Calculated properties

RPBE//rev-vdW-DF2 run on SiCl(CH3)3 adsorbed on Ni(111) (remark: the same calculation in rev-vdW-DF2 missed its lab check) finished: adsorption energy E_ads (negative = bound) = 0.34 eV, formation energy relative to CH4(g), SiH4(g), HCl(g) and H2(g) = 0.43 eV
r²SCAN+rVV10//rev-vdW-DF2 run on RuCl3 adsorbed on Ru/Si-terminated CsCl-type RuSi(110) (remark: the same calculation in rev-vdW-DF2 missed its lab check) finished: adsorption energy E_ads (negative = bound) = -4.23 eV, formation energy relative to Ru(s), HCl(g) and H2(g) = -1.88 eV
r²SCAN+rVV10 run on Ti(OiPr)4 adsorbed on hydroxylated bixbyite Y2O3(111), with 3.1 bridging OH per nm², adsorbed as the whole molecule, 0.52 per square nanometre (remark: not checked against measurements) finished: adsorption energy (negative if bound) = -3.25 eV
r²SCAN+rVV10//rev-vdW-DF2 run on Co(EtCp)2 adsorbed on Al/Co-terminated CoAl(110) (remark: the same calculation in rev-vdW-DF2 missed its lab check; the slab's lower magnetic state isn't used) finished: adsorption energy E_ads (negative = bound) = -1.80 eV, formation energy relative to Co(s), CH4(g) and H2(g) = 14.50 eV
r²SCAN+rVV10 run on AlMe2Cl on clean GaP(110), adsorbed as the whole molecule, 0.80 per square nanometre (remark: this method missed its lab check; counts from the monomer, though the vapour can be largely dimers) finished: adsorption energy (negative if bound) = -1.81 eV
RPBE-D3//r²SCAN+rVV10 run on AlMe2Cl adsorbed on amorphous Al2O3 with 7.2 F per nm², adsorbed as the whole molecule, 0.90 per square nanometre (remark: not checked against measurements; one small patch, and a learned potential made the glass; counts from the monomer, though the vapour can be largely dimers; the surface is metastable, as it has a lower form; a bond of the surface opens) finished: adsorption energy (negative if bound) = -1.72 eV
optB88-vdW//rev-vdW-DF2 run on CuF on Cu(111) (remark: the same calculation in rev-vdW-DF2 missed its lab check) finished: adsorption energy E_ads (negative = bound) = -2.44 eV, formation energy relative to Cu(s), HF(g) and H2(g) = 0.48 eV
r²SCAN+rVV10//rev-vdW-DF2 run on HCN on Ru(0001) (remark: the same calculation in rev-vdW-DF2 missed its lab check) finished: adsorption energy E_ads (negative = bound) = -2.30 eV, formation energy relative to CH4(g), NH3(g) and H2(g) = 1.28 eV